DFT results

Crystal & Space group & Case & Theory & Remark & Result \\
\hline
SiGe & P-4m2 & As substituting for Ge (next to 4 Si), 1 in 32 & DFT (r2SCAN) & - & a-axis lattice constant 3.931 Å; unit-cell parameter c 11.04 Å; average distance from the impurity site to the 4 nearest atoms 2.439 Å; per-atom volume change ΔV/V$_{0}$ -0.104 % \\
Ba5Ag & P4/mmm & (110) surface, 8.8 Å film & HISS & - & work function Φ 2.32 eV \\
MgZr$_{4}$Cu & P4/mmm, tetragonal & Au$_\text{Mg}$ center, 1 in every 4 substituted & BLYP & doubtful: it includes the strain energy of another functional's geometry & substitution energy -1.12 eV \\
Bi5Sb7 & Cm & (010) surface, 19.9 Å film & PBEsol+D3(BJ) & - & theoretical band gap 0.22 eV \\
LiCa$_{2}$RuO$_{6}$ & P2$_{1}$/c, monoclinic & Li$_\text{Ru}$[0] center, simulation box of 40 atoms & PBEsol+DMFT & - & largest local d moment surviving at long times in the paramagnet 0.515 μB; largest instantaneous d-electron local moment 1.732 μB \\
YHfNi$_{2}$Al$_{4}$ & Amm2, orthorhombic & Al$_\text{Hf}$[0] center, simulation box of 32 atoms & DFT (r2SCAN) & - & electronic density of states near the Fermi level (within about 0.4 eV) 0.332 states/eV per atom \\
Y$_{6}$BiSe$_{5}$(010) & C2/m, monoclinic & 18.4 Å slab & DFT (r2SCAN) & - & work function Φ 2.70 eV \\
CrTi2Te4 & - & (110) film, about 7 Å thick (on the ordered crystal's own axes), with S for the outermost Te & DFT-PBEsol & - & magnetization M 0.53 μB per atom \\